Computed values

| formula | case | theory | remark | molecular desorption activation energy from the local Arrhenius slope at 250 °C [eV] | log10 of the first-order rate constant for molecular desorption in s⁻¹ at 150 °C | log10 of the first-order rate constant for molecular desorption in s⁻¹ at 250 °C | log10 of the first-order rate constant for molecular desorption in s⁻¹ at 350 °C |
|---|---|---|---|---|---|---|---|
| amorphous Si3N4 surface with 4.3 NH2 nm⁻² and 4.3 NH nm⁻² | tetrakis(dimethylamido)hafnium adsorbed on a full inhibitor layer of butyltrihydroxysilane (bound by Si(nBu)(OH)3 + NH2* → SiC4H11O3* + NH3; 3.4 per nm²), less one molecule per cell,, A = 1.16 nm² per cell | transition-state theory on rev-vdW-DF2//r2SCAN+rVV10 | not checked against measurements; one patch of a glass that a learned potential made; the reference layer relaxed to a lower form; the slab has a lower form; with estimated vibrations | 1.08 | 6.2 | 8.6 | 10.3 |